Formula  Symmetry  Case  Functional  Remark  Result  experimental value
tetragonal CrSbO4  I4_1md, tetragonal  start: HSE06  G0W0 from HSE06  -  band gap by G0W0 from HSE06 3.33 eV; least direct gap within one spin by G0W0 from HSE06 3.95 eV; splitting of the conduction edge between the spins by G0W0 from HSE06 0.00 eV; splitting of the valence edge between the spins by G0W0 from HSE06 0.00 eV  -
monoclinic CrO  C2, monoclinic  -  r²SCAN+U  -  density 5.19 g/cm³; energy above competing phases 231 meV/atom  -
hexagonal BeAlB  P-62m, hexagonal  -  DFT-PBE  -  energy of formation 0.05 eV/atom  -
tetragonal NaTlSe2  I-42d, tetragonal  -  HSEsol  -  calculated band gap 1.53 eV  -
monoclinic Co3CrI8  Cc, monoclinic  -  r²SCAN+U+rVV10  -  energy of formation -0.34 eV/atom  -
cubic Fe3AuN  Pm-3m, cubic  -  DFT-PBE  -  net moment 1.48 μB/atom  -
tetragonal CsN3  I4/mcm  -  DFT-r2SCAN  -  energy of formation -0.20 eV/atom  formation enthalpy = -9.92 kJ/mol, or -0.0257 eV/atom
SbOBr  P4/nmm  -  DFT-HSE06  -  calculated least direct gap 2.91 eV  -
hexagonal Ta10Ir3Si3N2  P-62m, hexagonal  -  DFT-r2SCAN  -  density 15.56 g/cm³; energy above competing phases 118 meV/atom; cohesive energy 7.64 eV/atom; states at Fermi level 0.45 per eV per atom  -
hexagonal NaSnN  P6_3mc, hexagonal  start: HSE06  G0W0 from HSE06  -  least direct gap by G0W0 from HSE06 2.42 eV; excess of the least direct gap over the band gap by G0W0 from HSE06 0.25 eV  -
monoclinic NaFe4S4  P2/m, monoclinic  -  r²SCAN+rVV10  -  density 3.54 g/cm³; energy above competing phases 33 meV/atom; cohesive energy 4.31 eV/atom  -
rhombohedral Mg2Ni3Ge  R-3m, rhombohedral  -  DFT-r2SCAN  -  net moment 0.00 μB/atom  -
SmNi3Ge2  P6/mmm  -  DFT-PBE  -  energy of formation -0.51 eV/atom  -
orthorhombic VO2F  Pmn2_1, orthorhombic  -  r²SCAN+U  -  net moment 0.00 μB/atom  -
ScCrF5  C2/c  -  r²SCAN+U  -  volume 13.6 Å³/atom  -
tetragonal KCo2Se2  I4/mmm, tetragonal  -  r²SCAN+rVV10  -  density 5.14 g/cm³; energy above competing phases 18 meV/atom; cohesive energy 3.86 eV/atom; states at Fermi level 0.43 per eV per atom  -
TiFeAl  Cmcm  -  DFT-PBE  -  net moment 0.30 μB/atom  -
tetragonal LiTlZn2Te4  I-42m, tetragonal  -  r²SCAN+rVV10  -  energy of formation -0.52 eV/atom  -
tetragonal OsBrF5  P4/n, tetragonal  -  DFT-r2SCAN  the magnetic order is undecided  net moment 0.29 μB/atom  -
monoclinic Na3Co2O5  C2/m, monoclinic  -  r²SCAN+U  -  energy of formation -1.44 eV/atom  -
rhombohedral RaHfBr6  R-3, rhombohedral  -  DFT-HSE06  -  calculated band gap 4.42 eV  -
hexagonal CrV4N5  P-6m2, hexagonal  -  DFT-PBE  -  energy of formation -1.02 eV/atom  -
tetragonal Mn2Pd4AlSb  P4/mmm, tetragonal  -  DFT-r2SCAN  -  volume 15.6 Å³/atom  -
orthorhombic NiGa2O4  Imma, orthorhombic  -  r²SCAN+U  -  volume 10.1 Å³/atom  -
orthorhombic K2AgTaS4  Fddd, orthorhombic  -  DFT-PBE  -  energy of formation -1.05 eV/atom  -
orthorhombic Rb2AgNbS4  Fddd, orthorhombic  -  DFT-r2SCAN  -  bulk modulus 18 GPa  -
monoclinic Ca2BCN  Cm, monoclinic  -  r²SCAN+rVV10  -  energy of formation -0.83 eV/atom  -
Rb4Mg2FeCl11  Amm2  -  r²SCAN+U+rVV10  -  energy of formation -1.95 eV/atom  -
LaWO3N  Cc  compare: mixture  DFT-PBE  -  volume in PBE 14.63 Å³ per atom; formation energy in PBE -2.317 eV per atom  -
Na4BeP2  R-3m  -  DFT-r2SCAN  -  net moment 0.00 μB/atom  -
trigonal Li5Ca3MnN6  P31m, trigonal  -  the RPA on formation and cohesion (on PBEsol's orbitals)  from α-Mn  formation energy by the RPA -0.63 eV per atom  -
LuHfTaB6  P6/mmm  -  DFT-r2SCAN  -  density 11.22 g/cm³; cohesive energy 7.12 eV/atom; states at Fermi level 0.09 per eV per atom  -